orthorhombic Ru2Ge3, substitutional Sb on the Ge site (Sb_Ge), site 8d at 0.07 0.22 0.96, in the growth that favours it most by r2SCAN with HSE06 band edges => defect formation energy of the +1 charge state for EF at the valence band edge 0.29 eV, defect formation energy of the 0 charge state for EF at the valence band edge 1.16 eV
(001) LiO8 surface (P2/m), top layer 2 O, then 2 O and, on the other side, top layer 2 O, then Li by r2SCAN+rVV10 => directionally averaged mean tensile surface stress f 0.4 N/m
CuCsS4 (P2_12_12_1), substitutional Br on the S site (Br_S), site 4a at 0.18 0.9 0.1 by r2SCAN+rVV10 with HSE06 band edges => PL band width W(300 K) for electron capture by the 0 state 0.27 eV
W6Fe7 (R-3m), (10-11) surface, ending in W over Fe by r2SCAN => E_vac − EF 4.77 eV
HfO2 (hafnium(IV) oxide) (Pca2_1), pair made of substitutional Al on the Hf site and substitutional Sc on the Hf site (Al_Hf–Sc_Hf) by HSE06 => metastable charge-state transition level (−1/−2) referenced to the VBM 1.31 eV, metastable charge-state transition level (−1/−2) under the CBM 4.77 eV
(100) Ag4La3Si4 surface (Immm), top layer Ag4La3Si4, then Ag4La3Si4 by r2SCAN => isotropic surface stress f (tensile positive) 0.7 N/m
Hf3O3N2 (Cm), O-on-N antisite (O_N), site 2a at 0.16 0 0.51 by HSE06 (remark: further charges may be stable) => charge-state transition level (+1/0) referenced to the VBM 4.38 eV, charge-state transition level (+1/0) under the CBM 0.05 eV
(10-12) Ba3O2S surface (P-3m1), top layer Ba, then O by r2SCAN => outward displacement of the outermost Ba atoms relative to the slab centre -0.01 angstrom
(010) Ni2FeBa2N2 surface (Cmce), top layer Ba, then NiN by r2SCAN => E_vac − EF 1.55 eV
TaV2O6 (Amm2) by r2SCAN+U => atomic volume 10.7 Å³/atom
(10-10) Zn2CaF6 surface (P-31m), top layer half a plane of CaF2, then Zn, from the bulk band edges by HSE06 => conduction band minimum below the vacuum level 2.20 eV
CaGeO3 (I41/a) by r2SCAN with HSE06 band edges => p-type limit of EF − EV 1.91 eV, depth of the n-type pinning level below EC 0.24 eV
(10-10) GaLiGe surface (P6_3mc), top layer half a plane of Li, then GaGe by r2SCAN => E_vac − EF 3.04 eV
ordered Hg0.5Cd0.5S (Pmn2_1) by r2SCAN+rVV10 => dNN(Cd–S) 2.53 angstrom, dNN(Hg–S) 2.55 angstrom
low quartz (silicon(IV) oxide), pair made of substitutional Zr on the Si site and a Cu interstitial (Zr_Si–Cu_i) by r2SCAN (remark: the host may rearrange around Zr_Si–Cu_i(-1)) => metastable charge-state transition level (0/−1) referenced to the VBM 4.19 eV
MgGaF5 (C2221), interstitial Mg by r2SCAN with HSE06 band edges (remark: further charges may be stable) => number of unpaired electrons in the +2 charge state 0.00, number of unpaired electrons in the +1 charge state 1
(100) CrTa2B2 surface (P4/mbm), top layer half a plane of Cr, then B by r2SCAN => isotropic surface stress f (tensile positive) 2.8 N/m
zinc-blende GaP (F-43m), O on P's site by r2SCAN with HSE06 band edges => PL FWHM (300 K, hole capture, initial charge 0) 0.22 eV
ordered MgTe0.5Se0.5 (I-42d), substitutional Li on the Mg site (Li_Mg) by r2SCAN+rVV10 with HSE06 band edges => charge-state transition level (0/−1) referenced to the VBM 1.05 eV, charge-state transition level (0/−1) under the CBM 2.22 eV
(001) TiCa2O4 surface (I4/mmm), top layer O, then Ca by r2SCAN => isotropic surface stress f (tensile positive) 0.8 N/m
(010) γ-dicalcium germanate surface, top layer half a plane of Ca, then O by r2SCAN => γ_surf 1.15 J m-2
gamma-BiB3O6 (P21/c), Cl on O's site, site 4e at 0.23 0.58 0.94 by r2SCAN with HSE06 band edges (remark: further charges may be stable) => ZPL for capture of a valence-band hole (initial charge state 0) 3.88 eV, reorganization energy for hole capture by the q = 0 defect 1.19 eV, ⟨ħω⟩ (h⁺ capture, initial q = 0) 57 meV, lower bound to the Huang-Rhys S factor for hole capture at a centre in charge state 0 20.8, classical barrier for nonradiative hole capture in charge state 0 1.51 eV, PL peak position for radiative hole capture by the 0 charge state 2.69 eV
Y2Cu2O5 (Pnma), (010) surface, ending in Y over 2 O, from the bulk band edges by HSE06 => ionization potential (IP) 4.40 eV
BiAsO4 (bismuth orthoarsenate) (I4_1/a), (001)-oriented surface, top layer 2 O, then BiAs, from the bulk band edges by r2SCAN => ionization potential (IP) 7.78 eV
chalcopyrite cadmium tin diphosphide, substitutional Li on the Cd site (Li_Cd) by DD-RSH-CAM => charge-state transition level (0/−1) referenced to the VBM 0.03 eV, charge-state transition level (0/−1) under the CBM 1.20 eV
Zn4CdTe4S (Imm2), substitutional Ce on the Cd site (Ce_Cd) by HSE06 (remark: further charges may be stable) => charge-state transition level (+1/0) referenced to the VBM 1.97 eV, charge-state transition level (+1/0) under the CBM 0.04 eV
(LuxHo1−x)2Ge2O7 (x = 0.25) (P4_12_12), randomly substituted solid solution by r2SCAN => mixing energy 0.2 meV/atom, regular-solution interaction parameter 0.006 eV per shared site, density ρ 6.98 g/cc, unit-cell volume increase over the Vegard value 0.0 %
Mg5BaAs4 (P-3m1) by r2SCAN with HSE06 band edges => p-type limit of EF − EV -0.20 eV, depth of the n-type pinning level below EC -0.29 eV
MgNiIr (Imma), (001) surface, ending in half a plane of Ni over Mg by r2SCAN => γ_surf 1.80 J m-2
NixMn1−xTiO3 (x = 0.5) (R-3), randomly substituted solid solution by r2SCAN+U => mixing energy 6.4 meV/atom, regular-solution interaction parameter 0.128 eV per shared site, net spin magnetization 0.00 μB per atom, density ρ 4.82 g/cc, unit-cell volume increase over the Vegard value 0.0 %
(01-15) delafossite copper(I) gallium oxide surface, top layer half a plane of Cu, then O, from the bulk band edges by r2SCAN => conduction band minimum below the vacuum level 3.43 eV
(001) C12H8Cl2FeN4 surface (P2_1/c), top layer half a plane of H, then half a plane of H, C, CH, C, Cl, N, H, N, C, C, FeC2, C, C, N, H, N, Cl, C, CH, C, 2 H, 2 H and C, from the bulk band edges by r2SCAN+rVV10 => ionization potential (IP) 4.09 eV